Relaxed structures from a DFT study of these cases:
- a 2-atom Co cluster on bare rutile TiO2(110)
- a single Co adatom on bare rutile TiO2(110)
- a 3-atom Co cluster on bare rutile TiO2(110)
- a 4-atom Co cluster on bare rutile TiO2(110)
- a 5-atom Co cluster on bare rutile TiO2(110)
- a 6-atom Co cluster on bare rutile TiO2(110)

They can include metastable forms and reference structures, such as a clean host or a free molecule. Learned potentials proposed many of the starting structures, and made any amorphous part.

A slab (CoH12O78Ti36, net moment 1 μB), relaxed in r2SCAN+rVV10 with the first 54 atoms held:
127
Lattice="10.9719 0 0 3.3121 10.4601 0 0 0 28.6" pbc="T T F"
H 0.693 0.504 2
H 3.074 2.247 2
H 5.455 3.991 2
H 7.836 5.734 2
H 10.216 7.477 2
H 12.597 9.221 2
H 6.2 1.511 2.433
O 2.484 1.582 2.391
O 4.865 3.325 2.391
H 8.581 3.255 2.433
H 10.962 4.998 2.433
O 7.245 5.068 2.391
H 2.371 6.741 2.433
O 9.626 6.812 2.391
H 4.751 8.485 2.433
O 12.007 8.555 2.391
H 7.132 10.228 2.433
O 3.415 10.298 2.391
O 6.676 0.872 3.001
O 9.057 2.615 3.001
O 11.438 4.358 3.001
O 2.846 6.102 3.001
O 5.227 7.845 3.001
O 7.608 9.588 3.001
Ti 0 0 4.27
Ti 5.486 0 4.27
O 9.032 0.152 4.27
O 4.321 1.591 4.27
Ti 2.381 1.743 4.27
Ti 7.867 1.743 4.27
O 11.413 1.895 4.27
O 6.701 3.335 4.27
Ti 4.761 3.487 4.27
Ti 10.247 3.487 4.27
O 2.821 3.639 4.27
O 9.082 5.078 4.27
Ti 1.656 5.23 4.27
Ti 7.142 5.23 4.27
O 5.202 5.382 4.27
O 11.463 6.822 4.27
Ti 4.037 6.973 4.27
Ti 9.523 6.973 4.27
O 7.583 7.125 4.27
O 2.871 8.565 4.27
Ti 6.417 8.717 4.27
Ti 11.903 8.717 4.27
O 9.964 8.869 4.27
O 5.252 10.308 4.27
O 6.676 0.872 5.538
O 9.057 2.615 5.538
O 11.438 4.358 5.538
O 2.846 6.102 5.538
O 5.227 7.845 5.538
O 7.608 9.588 5.538
O 2.398 1.73 6.302
O 4.787 3.475 6.305
O 7.165 5.216 6.308
O 9.542 6.958 6.306
O 11.926 8.703 6.305
O 3.334 10.448 6.304
Ti 1.218 0.852 7.46
Ti 3.592 2.603 7.469
Ti 5.978 4.339 7.465
Ti 8.341 6.107 7.471
Ti 10.728 7.841 7.465
Ti 13.108 9.588 7.468
O 8.644 0.7 7.57
O 4.743 1.025 7.567
O 11.026 2.451 7.556
O 7.123 2.769 7.578
O 2.426 4.186 7.55
Ti 11.439 4.343 7.578
O 9.515 4.514 7.568
O 4.8 5.926 7.559
Ti 2.87 6.096 7.58
O 11.887 6.253 7.563
O 7.191 7.669 7.57
O 3.29 7.989 7.568
O 9.571 9.412 7.559
O 5.671 9.742 7.575
Ti 6.689 0.862 7.679
Ti 9.074 2.603 7.712
Ti 5.239 7.833 7.713
Ti 7.627 9.582 7.678
O 2.394 1.742 8.853
O 4.767 3.488 8.856
O 7.157 5.226 8.853
O 9.543 6.963 8.857
O 11.917 8.707 8.855
O 3.328 10.455 8.85
O 6.697 0.848 9.546
O 7.63 9.572 9.547
O 9.075 2.598 9.56
O 11.458 4.342 9.559
O 2.868 6.083 9.557
O 5.25 7.826 9.559
Ti 2.399 1.723 10.638
Ti 4.78 3.486 10.642
Ti 7.16 5.219 10.641
Ti 9.542 6.952 10.644
Ti 11.922 8.714 10.64
Ti 3.331 10.45 10.636
Ti 1.676 5.217 10.713
O 9.076 0.095 10.971
O 4.303 1.634 10.983
Ti 7.869 1.724 11.016
O 11.459 1.842 10.973
O 6.682 3.362 10.974
O 2.849 3.608 11.001
O 9.069 5.102 10.976
O 5.254 5.335 10.977
O 11.473 6.827 10.996
O 7.64 7.073 10.982
O 2.862 8.593 10.968
Ti 6.458 8.716 11.015
O 10.018 8.802 10.987
O 5.245 10.341 10.967
Ti 8.819 10.45 11.012
Ti 10.248 3.454 11.06
Ti 4.077 6.985 11.061
O 6.687 0.857 12.092
O 9.054 2.587 12.108
O 5.265 7.853 12.107
O 7.631 9.585 12.092
O 11.375 4.302 12.205
O 2.945 6.136 12.203
Co 1.677 5.216 13.11

A slab (CoH12O78Ti36, net moment 2 μB), relaxed in r2SCAN+rVV10 with the first 54 atoms held:
127
Lattice="10.9719 0 0 3.3121 10.4601 0 0 0 28.6" pbc="T T F"
H 0.693 0.504 2
H 3.074 2.247 2
H 5.455 3.991 2
H 7.836 5.734 2
H 10.216 7.477 2
H 12.597 9.221 2
H 6.2 1.511 2.433
O 2.484 1.582 2.391
O 4.865 3.325 2.391
H 8.581 3.255 2.433
H 10.962 4.998 2.433
O 7.245 5.068 2.391
H 2.371 6.741 2.433
O 9.626 6.812 2.391
H 4.751 8.485 2.433
O 12.007 8.555 2.391
H 7.132 10.228 2.433
O 3.415 10.298 2.391
O 6.676 0.872 3.001
O 9.057 2.615 3.001
O 11.438 4.358 3.001
O 2.846 6.102 3.001
O 5.227 7.845 3.001
O 7.608 9.588 3.001
Ti 0 0 4.27
Ti 5.486 0 4.27
O 9.032 0.152 4.27
O 4.321 1.591 4.27
Ti 2.381 1.743 4.27
Ti 7.867 1.743 4.27
O 11.413 1.895 4.27
O 6.701 3.335 4.27
Ti 4.761 3.487 4.27
Ti 10.247 3.487 4.27
O 2.821 3.639 4.27
O 9.082 5.078 4.27
Ti 1.656 5.23 4.27
Ti 7.142 5.23 4.27
O 5.202 5.382 4.27
O 11.463 6.822 4.27
Ti 4.037 6.973 4.27
Ti 9.523 6.973 4.27
O 7.583 7.125 4.27
O 2.871 8.565 4.27
Ti 6.417 8.717 4.27
Ti 11.903 8.717 4.27
O 9.964 8.869 4.27
O 5.252 10.308 4.27
O 6.676 0.872 5.538
O 9.057 2.615 5.538
O 11.438 4.358 5.538
O 2.846 6.102 5.538
O 5.227 7.845 5.538
O 7.608 9.588 5.538
O 2.406 1.729 6.309
O 4.784 3.468 6.309
O 7.167 5.213 6.309
O 9.544 6.955 6.309
O 11.926 8.7 6.307
O 3.336 10.444 6.307
Ti 1.2 0.876 7.465
Ti 3.595 2.598 7.469
Ti 5.966 4.355 7.465
O 4.814 5.923 7.532
Ti 8.357 6.084 7.469
Ti 10.721 7.849 7.465
Ti 13.108 9.585 7.466
O 8.646 0.689 7.551
O 4.738 1.032 7.583
O 11.03 2.433 7.555
O 7.119 2.775 7.58
O 2.439 4.183 7.551
O 9.499 4.518 7.583
Ti 2.85 6.087 7.582
O 11.889 6.262 7.571
O 7.189 7.661 7.551
Ti 5.25 7.843 7.582
O 3.29 8.003 7.562
O 9.576 9.403 7.555
O 5.666 9.739 7.571
Ti 6.693 0.865 7.672
Ti 9.068 2.604 7.672
Ti 11.455 4.348 7.696
Ti 7.622 9.575 7.696
O 2.398 1.732 8.853
O 4.773 3.502 8.862
O 7.136 5.233 8.862
O 9.541 6.962 8.853
O 11.918 8.713 8.855
O 3.325 10.454 8.855
O 6.707 0.84 9.54
O 9.088 2.583 9.54
O 11.468 4.331 9.549
O 2.881 6.08 9.532
O 5.247 7.813 9.531
O 7.634 9.558 9.549
Ti 0.018 0.014 10.64
Ti 2.412 1.715 10.638
Ti 4.78 3.453 10.645
Ti 7.18 5.211 10.645
Ti 9.552 6.944 10.638
Ti 11.896 8.712 10.64
Ti 3.994 7.043 10.732
O 9.092 0.082 10.995
O 4.325 1.612 10.966
Ti 7.885 1.73 11.004
O 11.47 1.835 10.978
O 6.698 3.351 10.955
Ti 10.263 3.457 11.012
O 2.874 3.564 10.981
O 9.073 5.088 10.966
Ti 1.666 5.199 11.038
O 11.466 6.845 10.968
O 7.649 7.061 10.98
O 2.871 8.578 10.978
Ti 6.456 8.706 11.039
O 10.015 8.804 10.978
O 5.239 10.32 10.967
Ti 8.833 10.444 11.012
O 5.259 5.316 11.131
O 6.702 0.854 12.083
O 9.077 2.593 12.083
O 11.449 4.332 12.097
O 2.862 6.015 12.14
O 5.316 7.812 12.14
O 7.64 9.578 12.097
Co 4.573 6.252 12.865

A slab (CoH12O78Ti36, net moment 1.9 μB), relaxed in PBEsol with the first 54 atoms held:
127
Lattice="10.9719 0 0 3.3121 10.4601 0 0 0 28.6" pbc="T T F"
H 0.693 0.504 2
H 3.074 2.247 2
H 5.455 3.991 2
H 7.836 5.734 2
H 10.216 7.477 2
H 12.597 9.221 2
H 6.2 1.511 2.433
O 2.484 1.582 2.391
O 4.865 3.325 2.391
H 8.581 3.255 2.433
H 10.962 4.998 2.433
O 7.245 5.068 2.391
H 2.371 6.741 2.433
O 9.626 6.812 2.391
H 4.751 8.485 2.433
O 12.007 8.555 2.391
H 7.132 10.228 2.433
O 3.415 10.298 2.391
O 6.676 0.872 3.001
O 9.057 2.615 3.001
O 11.438 4.358 3.001
O 2.846 6.102 3.001
O 5.227 7.845 3.001
O 7.608 9.588 3.001
Ti 0 0 4.27
Ti 5.486 0 4.27
O 9.032 0.152 4.27
O 4.321 1.591 4.27
Ti 2.381 1.743 4.27
Ti 7.867 1.743 4.27
O 11.413 1.895 4.27
O 6.701 3.335 4.27
Ti 4.761 3.487 4.27
Ti 10.247 3.487 4.27
O 2.821 3.639 4.27
O 9.082 5.078 4.27
Ti 1.656 5.23 4.27
Ti 7.142 5.23 4.27
O 5.202 5.382 4.27
O 11.463 6.822 4.27
Ti 4.037 6.973 4.27
Ti 9.523 6.973 4.27
O 7.583 7.125 4.27
O 2.871 8.565 4.27
Ti 6.417 8.717 4.27
Ti 11.903 8.717 4.27
O 9.964 8.869 4.27
O 5.252 10.308 4.27
O 6.676 0.872 5.538
O 9.057 2.615 5.538
O 11.438 4.358 5.538
O 2.846 6.102 5.538
O 5.227 7.845 5.538
O 7.608 9.588 5.538
O 2.409 1.728 6.315
O 4.786 3.466 6.317
O 7.169 5.211 6.317
O 9.544 6.953 6.316
O 11.929 8.697 6.314
O 3.339 10.441 6.313
O 8.647 0.689 7.547
Ti 1.192 0.888 7.467
Ti 3.6 2.594 7.473
Ti 5.963 4.361 7.472
O 4.814 5.922 7.534
Ti 8.36 6.08 7.473
Ti 10.713 7.861 7.467
Ti 13.109 9.584 7.47
O 4.74 1.03 7.585
O 11.032 2.433 7.554
O 7.121 2.773 7.58
O 2.441 4.184 7.553
O 9.501 4.517 7.585
Ti 2.845 6.085 7.571
O 11.894 6.26 7.573
O 7.189 7.66 7.553
Ti 5.252 7.848 7.571
O 3.292 8.001 7.567
O 9.576 9.402 7.554
O 5.668 9.735 7.572
Ti 6.695 0.868 7.674
Ti 9.065 2.604 7.674
Ti 11.458 4.354 7.703
Ti 7.615 9.575 7.702
O 2.4 1.727 8.856
O 4.773 3.504 8.869
O 7.135 5.233 8.869
O 9.545 6.96 8.856
O 11.918 8.712 8.858
O 3.325 10.455 8.858
O 6.711 0.836 9.537
O 9.091 2.579 9.537
O 2.879 6.078 9.533
O 5.25 7.814 9.533
O 11.467 4.33 9.55
O 7.635 9.559 9.55
Ti 0.018 0.018 10.643
Ti 2.417 1.711 10.641
Ti 9.555 6.938 10.641
Ti 11.892 8.713 10.643
Ti 4.779 3.451 10.653
Ti 7.183 5.211 10.653
Ti 3.984 7.056 10.697
O 9.097 0.076 11.01
O 4.328 1.612 10.977
Ti 7.885 1.73 11
O 11.475 1.833 10.987
O 6.7 3.348 10.959
Ti 10.266 3.455 11.013
O 2.87 3.557 10.981
O 9.072 5.086 10.977
Ti 1.667 5.199 11.043
O 11.47 6.847 10.978
O 7.658 7.062 10.981
O 2.873 8.575 10.981
Ti 6.455 8.705 11.043
O 10.016 8.799 10.987
O 5.237 10.317 10.978
Ti 8.834 10.441 11.013
O 5.263 5.311 11.165
O 6.706 0.851 12.079
O 9.079 2.588 12.079
O 11.447 4.328 12.097
O 7.645 9.579 12.097
O 2.863 5.99 12.156
O 5.339 7.804 12.156
Co 4.558 6.275 12.789

A slab (CoH12O78Ti36, net moment 1.8 μB), relaxed in rev-vdW-DF2 with the first 54 atoms held:
127
Lattice="10.9719 0 0 3.3121 10.4601 0 0 0 28.6" pbc="T T F"
H 0.693 0.504 2
H 3.074 2.247 2
H 5.455 3.991 2
H 7.836 5.734 2
H 10.216 7.477 2
H 12.597 9.221 2
H 6.2 1.511 2.433
O 2.484 1.582 2.391
O 4.865 3.325 2.391
H 8.581 3.255 2.433
H 10.962 4.998 2.433
O 7.245 5.068 2.391
H 2.371 6.741 2.433
O 9.626 6.812 2.391
H 4.751 8.485 2.433
O 12.007 8.555 2.391
H 7.132 10.228 2.433
O 3.415 10.298 2.391
O 6.676 0.872 3.001
O 9.057 2.615 3.001
O 11.438 4.358 3.001
O 2.846 6.102 3.001
O 5.227 7.845 3.001
O 7.608 9.588 3.001
Ti 0 0 4.27
Ti 5.486 0 4.27
O 9.032 0.152 4.27
O 4.321 1.591 4.27
Ti 2.381 1.743 4.27
Ti 7.867 1.743 4.27
O 11.413 1.895 4.27
O 6.701 3.335 4.27
Ti 4.761 3.487 4.27
Ti 10.247 3.487 4.27
O 2.821 3.639 4.27
O 9.082 5.078 4.27
Ti 1.656 5.23 4.27
Ti 7.142 5.23 4.27
O 5.202 5.382 4.27
O 11.463 6.822 4.27
Ti 4.037 6.973 4.27
Ti 9.523 6.973 4.27
O 7.583 7.125 4.27
O 2.871 8.565 4.27
Ti 6.417 8.717 4.27
Ti 11.903 8.717 4.27
O 9.964 8.869 4.27
O 5.252 10.308 4.27
O 6.676 0.872 5.538
O 9.057 2.615 5.538
O 11.438 4.358 5.538
O 2.846 6.102 5.538
O 5.227 7.845 5.538
O 7.608 9.588 5.538
O 2.406 1.73 6.327
O 4.783 3.47 6.328
O 7.166 5.215 6.328
O 9.543 6.956 6.327
O 11.926 8.701 6.325
O 3.336 10.445 6.325
Ti 1.2 0.875 7.49
Ti 3.598 2.594 7.494
Ti 5.972 4.348 7.493
Ti 8.36 6.081 7.494
Ti 10.722 7.849 7.49
Ti 13.109 9.585 7.492
O 8.645 0.691 7.575
O 4.738 1.033 7.611
O 11.028 2.436 7.584
O 7.118 2.776 7.605
O 2.438 4.185 7.578
O 9.499 4.519 7.611
O 4.812 5.925 7.555
Ti 2.851 6.083 7.592
O 11.891 6.264 7.597
O 7.188 7.663 7.577
Ti 5.252 7.842 7.593
O 3.29 8.003 7.586
O 9.574 9.405 7.584
O 5.664 9.739 7.597
Ti 6.693 0.861 7.713
Ti 9.071 2.602 7.714
Ti 11.457 4.348 7.748
Ti 7.621 9.574 7.748
O 2.397 1.733 8.89
O 4.77 3.508 8.902
O 7.132 5.237 8.902
O 9.541 6.965 8.89
O 11.918 8.714 8.893
O 3.323 10.455 8.893
O 6.709 0.843 9.584
O 9.085 2.582 9.584
O 11.466 4.332 9.597
O 2.88 6.078 9.575
O 5.25 7.813 9.575
O 7.634 9.562 9.597
Ti 0.018 0.011 10.688
Ti 2.41 1.718 10.684
Ti 4.776 3.457 10.695
Ti 7.178 5.216 10.695
Ti 9.55 6.947 10.684
Ti 3.999 7.036 10.749
Ti 11.899 8.712 10.688
O 4.325 1.613 11.023
O 11.467 1.838 11.037
O 6.695 3.354 11.016
O 2.867 3.567 11.035
O 9.071 5.088 11.023
O 11.468 6.845 11.026
O 7.649 7.069 11.035
O 2.875 8.572 11.031
O 10.013 8.808 11.038
O 5.239 10.318 11.026
O 9.091 0.084 11.058
Ti 7.883 1.732 11.064
Ti 10.263 3.458 11.082
Ti 1.667 5.206 11.111
Ti 6.447 8.707 11.111
Ti 8.831 10.444 11.082
O 5.25 5.328 11.197
O 6.702 0.857 12.157
O 9.074 2.595 12.157
O 11.445 4.333 12.174
O 2.859 6.01 12.227
O 5.322 7.814 12.228
O 7.641 9.582 12.174
Co 4.556 6.276 12.915

A slab (CoH12O78Ti36, net moment 2 μB), relaxed in r2SCAN+rVV10 with the first 54 atoms held:
127
Lattice="10.9719 0 0 3.3121 10.4601 0 0 0 28.6" pbc="T T F"
H 0.693 0.504 2
H 3.074 2.247 2
H 5.455 3.991 2
H 7.836 5.734 2
H 10.216 7.477 2
H 12.597 9.221 2
H 6.2 1.511 2.433
O 2.484 1.582 2.391
O 4.865 3.325 2.391
H 8.581 3.255 2.433
H 10.962 4.998 2.433
O 7.245 5.068 2.391
H 2.371 6.741 2.433
O 9.626 6.812 2.391
H 4.751 8.485 2.433
O 12.007 8.555 2.391
H 7.132 10.228 2.433
O 3.415 10.298 2.391
O 6.676 0.872 3.001
O 9.057 2.615 3.001
O 11.438 4.358 3.001
O 2.846 6.102 3.001
O 5.227 7.845 3.001
O 7.608 9.588 3.001
Ti 0 0 4.27
Ti 5.486 0 4.27
O 9.032 0.152 4.27
O 4.321 1.591 4.27
Ti 2.381 1.743 4.27
Ti 7.867 1.743 4.27
O 11.413 1.895 4.27
O 6.701 3.335 4.27
Ti 4.761 3.487 4.27
Ti 10.247 3.487 4.27
O 2.821 3.639 4.27
O 9.082 5.078 4.27
Ti 1.656 5.23 4.27
Ti 7.142 5.23 4.27
O 5.202 5.382 4.27
O 11.463 6.822 4.27
Ti 4.037 6.973 4.27
Ti 9.523 6.973 4.27
O 7.583 7.125 4.27
O 2.871 8.565 4.27
Ti 6.417 8.717 4.27
Ti 11.903 8.717 4.27
O 9.964 8.869 4.27
O 5.252 10.308 4.27
O 6.676 0.872 5.538
O 9.057 2.615 5.538
O 11.438 4.358 5.538
O 2.846 6.102 5.538
O 5.227 7.845 5.538
O 7.608 9.588 5.538
O 2.404 1.666 6.297
O 4.841 3.451 6.297
O 7.169 5.192 6.318
O 9.555 6.942 6.309
O 11.937 8.686 6.309
O 3.353 10.433 6.318
Ti 3.673 2.49 7.361
O 2.442 4.166 7.391
O 8.662 0.681 7.543
Ti 1.197 0.862 7.501
Ti 5.972 4.359 7.502
Ti 8.352 6.088 7.459
O 7.198 7.644 7.542
Ti 10.732 7.833 7.476
O 9.591 9.386 7.548
Ti 13.114 9.575 7.459
O 4.764 0.995 7.567
O 11.043 2.428 7.55
O 7.125 2.757 7.607
Ti 11.435 4.348 7.616
O 9.518 4.511 7.591
O 4.814 5.902 7.55
Ti 2.864 6.107 7.615
O 11.889 6.249 7.59
O 3.288 7.984 7.59
O 5.683 9.736 7.607
Ti 6.732 0.838 7.676
Ti 9.069 2.6 7.69
Ti 5.246 7.835 7.69
Ti 7.632 9.531 7.676
O 2.412 1.789 8.875
O 4.719 3.479 8.874
O 7.162 5.219 8.859
O 9.539 6.96 8.854
O 11.922 8.705 8.854
O 3.327 10.445 8.859
Co 2.684 3.839 9.317
O 6.728 0.819 9.537
O 9.115 2.569 9.542
O 5.262 7.782 9.542
O 7.651 9.53 9.537
O 11.599 4.28 9.554
O 2.881 5.932 9.555
Ti 7.186 5.182 10.648
Ti 9.534 6.947 10.641
Ti 11.934 8.704 10.641
Ti 3.353 10.41 10.648
Ti 2.424 1.684 10.721
Ti 4.813 3.435 10.721
O 9.101 5.075 10.922
O 2.877 8.552 10.922
O 9.104 0.068 10.998
O 4.337 1.578 10.957
Ti 7.898 1.69 11.013
O 11.482 1.805 11.012
O 6.725 3.331 10.96
Ti 10.278 3.422 11.031
O 5.275 5.295 11.012
O 11.453 6.844 11.005
Ti 4.095 6.929 11.031
O 7.65 7.037 10.998
Ti 6.465 8.674 11.014
O 10.024 8.794 10.973
O 5.257 10.291 10.96
Ti 8.84 10.41 11.006
Ti 12.595 5.282 11.182
O 2.892 3.55 11.256
O 6.71 0.835 12.079
O 9.089 2.574 12.087
O 5.263 7.808 12.086
O 7.64 9.551 12.079
O 11.401 4.342 12.15
O 2.881 6.137 12.15

A slab (CoH12O78Ti36, net moment 1.9 μB), relaxed in PBEsol with the first 54 atoms held:
127
Lattice="10.9719 0 0 3.3121 10.4601 0 0 0 28.6" pbc="T T F"
H 0.693 0.504 2
H 3.074 2.247 2
H 5.455 3.991 2
H 7.836 5.734 2
H 10.216 7.477 2
H 12.597 9.221 2
H 6.2 1.511 2.433
O 2.484 1.582 2.391
O 4.865 3.325 2.391
H 8.581 3.255 2.433
H 10.962 4.998 2.433
O 7.245 5.068 2.391
H 2.371 6.741 2.433
O 9.626 6.812 2.391
H 4.751 8.485 2.433
O 12.007 8.555 2.391
H 7.132 10.228 2.433
O 3.415 10.298 2.391
O 6.676 0.872 3.001
O 9.057 2.615 3.001
O 11.438 4.358 3.001
O 2.846 6.102 3.001
O 5.227 7.845 3.001
O 7.608 9.588 3.001
Ti 0 0 4.27
Ti 5.486 0 4.27
O 9.032 0.152 4.27
O 4.321 1.591 4.27
Ti 2.381 1.743 4.27
Ti 7.867 1.743 4.27
O 11.413 1.895 4.27
O 6.701 3.335 4.27
Ti 4.761 3.487 4.27
Ti 10.247 3.487 4.27
O 2.821 3.639 4.27
O 9.082 5.078 4.27
Ti 1.656 5.23 4.27
Ti 7.142 5.23 4.27
O 5.202 5.382 4.27
O 11.463 6.822 4.27
Ti 4.037 6.973 4.27
Ti 9.523 6.973 4.27
O 7.583 7.125 4.27
O 2.871 8.565 4.27
Ti 6.417 8.717 4.27
Ti 11.903 8.717 4.27
O 9.964 8.869 4.27
O 5.252 10.308 4.27
O 6.676 0.872 5.538
O 9.057 2.615 5.538
O 11.438 4.358 5.538
O 2.846 6.102 5.538
O 5.227 7.845 5.538
O 7.608 9.588 5.538
O 2.402 1.664 6.299
O 4.845 3.456 6.298
O 7.171 5.194 6.322
O 9.556 6.943 6.315
O 11.937 8.687 6.315
O 3.352 10.433 6.322
Ti 3.674 2.491 7.36
O 2.446 4.161 7.399
O 8.661 0.685 7.546
Ti 1.203 0.853 7.502
Ti 5.982 4.354 7.502
Ti 8.357 6.088 7.462
O 7.197 7.647 7.545
Ti 10.741 7.824 7.481
Ti 13.117 9.572 7.462
O 4.765 0.995 7.564
O 11.04 2.43 7.554
O 7.125 2.761 7.608
Ti 11.438 4.341 7.617
O 9.523 4.515 7.593
O 4.814 5.906 7.554
Ti 2.872 6.103 7.616
O 11.89 6.248 7.589
O 3.286 7.982 7.593
O 9.592 9.387 7.552
O 5.682 9.739 7.607
Ti 6.733 0.834 7.676
Ti 9.071 2.599 7.695
Ti 5.247 7.834 7.694
Ti 7.637 9.53 7.675
O 2.41 1.804 8.87
O 4.706 3.485 8.87
O 7.165 5.221 8.861
O 9.538 6.962 8.858
O 11.923 8.708 8.858
O 3.327 10.445 8.861
Co 2.683 3.837 9.324
O 6.723 0.826 9.537
O 9.112 2.579 9.545
O 5.255 7.79 9.544
O 7.647 9.538 9.537
O 11.619 4.282 9.553
O 2.874 5.913 9.552
Ti 7.185 5.184 10.65
Ti 9.526 6.958 10.646
Ti 11.929 8.717 10.646
Ti 3.355 10.414 10.65
Ti 2.416 1.709 10.716
Ti 4.795 3.451 10.715
O 9.099 5.083 10.93
O 2.873 8.558 10.93
O 9.103 0.077 11.003
O 4.329 1.593 10.972
Ti 7.889 1.7 11.01
O 11.475 1.813 11.017
O 6.717 3.338 10.962
Ti 10.271 3.425 11.039
O 5.274 5.306 11.017
Ti 4.101 6.941 11.039
O 11.447 6.854 11.016
O 7.645 7.044 11.004
Ti 6.464 8.69 11.01
O 10.021 8.803 10.979
O 5.255 10.303 10.962
Ti 8.834 10.424 11.004
Ti 12.59 5.295 11.173
O 2.88 3.572 11.255
O 6.706 0.841 12.077
O 9.081 2.58 12.089
O 11.396 4.348 12.143
O 2.88 6.146 12.143
O 5.264 7.82 12.088
O 7.639 9.559 12.077

A slab (CoH12O78Ti36, net moment 1.9 μB), relaxed in rev-vdW-DF2 with the first 54 atoms held:
127
Lattice="10.9719 0 0 3.3121 10.4601 0 0 0 28.6" pbc="T T F"
H 0.693 0.504 2
H 3.074 2.247 2
H 5.455 3.991 2
H 7.836 5.734 2
H 10.216 7.477 2
H 12.597 9.221 2
H 6.2 1.511 2.433
O 2.484 1.582 2.391
O 4.865 3.325 2.391
H 8.581 3.255 2.433
H 10.962 4.998 2.433
O 7.245 5.068 2.391
H 2.371 6.741 2.433
O 9.626 6.812 2.391
H 4.751 8.485 2.433
O 12.007 8.555 2.391
H 7.132 10.228 2.433
O 3.415 10.298 2.391
O 6.676 0.872 3.001
O 9.057 2.615 3.001
O 11.438 4.358 3.001
O 2.846 6.102 3.001
O 5.227 7.845 3.001
O 7.608 9.588 3.001
Ti 0 0 4.27
Ti 5.486 0 4.27
O 9.032 0.152 4.27
O 4.321 1.591 4.27
Ti 2.381 1.743 4.27
Ti 7.867 1.743 4.27
O 11.413 1.895 4.27
O 6.701 3.335 4.27
Ti 4.761 3.487 4.27
Ti 10.247 3.487 4.27
O 2.821 3.639 4.27
O 9.082 5.078 4.27
Ti 1.656 5.23 4.27
Ti 7.142 5.23 4.27
O 5.202 5.382 4.27
O 11.463 6.822 4.27
Ti 4.037 6.973 4.27
Ti 9.523 6.973 4.27
O 7.583 7.125 4.27
O 2.871 8.565 4.27
Ti 6.417 8.717 4.27
Ti 11.903 8.717 4.27
O 9.964 8.869 4.27
O 5.252 10.308 4.27
O 6.676 0.872 5.538
O 9.057 2.615 5.538
O 11.438 4.358 5.538
O 2.846 6.102 5.538
O 5.227 7.845 5.538
O 7.608 9.588 5.538
O 2.405 1.661 6.309
O 4.847 3.451 6.309
O 7.173 5.191 6.332
O 9.559 6.94 6.324
O 11.939 8.682 6.325
O 3.354 10.43 6.332
Ti 3.667 2.502 7.377
O 2.448 4.159 7.412
Ti 1.19 0.871 7.525
Ti 5.969 4.371 7.525
Ti 8.347 6.099 7.481
Ti 10.726 7.844 7.5
Ti 13.108 9.585 7.481
O 8.663 0.682 7.566
O 4.764 0.996 7.598
O 11.043 2.428 7.572
O 7.128 2.757 7.641
Ti 11.433 4.353 7.648
O 9.521 4.51 7.622
O 4.816 5.902 7.572
Ti 2.861 6.111 7.647
O 11.893 6.244 7.62
O 7.198 7.644 7.565
O 3.29 7.982 7.622
O 9.592 9.387 7.57
O 5.684 9.735 7.641
Ti 6.727 0.846 7.718
Ti 9.065 2.606 7.735
Ti 5.242 7.841 7.736
Ti 7.626 9.54 7.718
O 2.41 1.791 8.905
O 4.719 3.482 8.905
O 7.164 5.221 8.894
O 9.539 6.961 8.889
O 11.923 8.706 8.889
O 3.327 10.446 8.894
Co 2.68 3.843 9.352
O 6.728 0.819 9.584
O 9.118 2.568 9.591
O 11.605 4.279 9.599
O 2.882 5.926 9.599
O 5.263 7.78 9.591
O 7.653 9.53 9.584
Ti 7.189 5.18 10.692
Ti 9.535 6.947 10.686
Ti 11.936 8.705 10.686
Ti 3.356 10.409 10.692
Ti 2.422 1.694 10.76
Ti 4.807 3.44 10.76
O 4.338 1.58 11.012
O 6.727 3.328 11.007
O 9.107 5.07 10.972
O 2.882 8.547 10.973
O 10.025 8.796 11.032
O 5.262 10.29 11.008
O 9.106 0.07 11.061
Ti 7.899 1.689 11.077
O 11.48 1.808 11.073
Ti 10.279 3.42 11.099
O 5.276 5.3 11.072
O 11.456 6.842 11.061
Ti 4.1 6.931 11.099
O 7.65 7.038 11.06
Ti 6.468 8.677 11.078
Ti 8.841 10.412 11.07
Ti 12.599 5.281 11.248
O 2.886 3.562 11.302
O 6.709 0.836 12.154
O 9.086 2.576 12.163
O 11.403 4.34 12.226
O 2.884 6.137 12.226
O 5.265 7.813 12.163
O 7.642 9.554 12.153
